First-principles data

Compound; Space group; Case; Functional; Remark; Result
BaPdO3; P63mc; (11-20) surface, 11.3 Å film; SevenNet-0 (machine-learned potential); -; surface energy γ 0.57 J m-2
Pb₂CdI₆; No. 162; 2D form, 2-layer slab; HSE06+D3; -; energy of cleavage 0.12 J m-2
Ba₂SiO₂S₂; No. 11; -; r²SCAN; -; E_form -2.58 eV per atom
SrLaNiO₄; No. 107; tin-for-nickel substitution (Sn_Ni), sublattice concentration 1/5; PBEsol; doubtful; ΔE_sub -1.01 eV